{"compound": "Cs2BrClF2", "space_group": "I4mm, No. 107", "system": "neutral Cs monovacancy (V(Cs)) (site 1 of 2), 30-atom cell, from the pure elements", "method": "PBEsol", "formation enthalpy [eV]": 4.99}